Simulation summary

- BiCuS4Zr (space group Imma): r2SCAN mean force-constant self-term for Bi 116 N/m, mean force-constant self-term for Cu 42 N/m, mean force-constant self-term for Zr 143 N/m, mean force-constant self-term for S 110 N/m